| Compound | System | Functional | Remark | Result |
|---|---|---|---|---|
| bilayer-stepped 4H-SiC(0001), otherwise H-saturated | reaction SiCl2(g) + CH3* → CH2(SiHCl2)* (insertion in a surface bond) at a surface C atom at a step's edge, co-adsorbed H on an adjacent C, slab supercell with 2.62 nm² surface area per side | rev-vdW-DF2//r²SCAN+rVV10 | not checked against measurements | pre-reaction adsorption energy, negative when bound -0.46 eV; overall reaction energy, from the separated reactants to the product -1.29 eV |
| clean Si(001) 2×1 | reaction PH3(g) → PH2* + H* (dissociative adsorption) at the two atoms of one dimer (bare Ge and bare Ge), A = 2.36 nm² per surface cell | r²SCAN+rVV10 | not checked against measurements; the adsorbed state is at another site | pre-reaction adsorption energy, negative when bound -1.29 eV |